Computed values

r²SCAN predicts that SrTa2Sb2O11 (No. 8) has a volume of 15.5 Å³ per atom.
r²SCAN predicts that Nb5Pb (No. 65) has a volume of 18.9 Å³ per atom.
r²SCAN predicts that Zr5Ni4Al (P4/m) has a volume of 17.0 Å³ per atom.
r²SCAN predicts that Y3Cu2Pd2Ga4 (Cm) (+4.5% biaxial strain in the (001) plane) has a volume of 19.1 Å³ per atom.
MACE-MPA-0 (machine-learned potential) gives HfZrNi2Si4 (No. 99) (under an applied pressure of 2 GPa) a volume of 14.8 Å³ per atom.
EAM (force field) predicts that TiTa2Mo (P42/mmc) has a volume of 17.3 Å³ per atom.
PBEsol predicts that Nb4Li3 (No. 191) has a volume of 15.9 Å³ per atom.
r²SCAN gives CoPtCu5 (No. 160) ((0001) biaxial strain, ε = +1.2%) a volume of 12.4 Å³ per atom.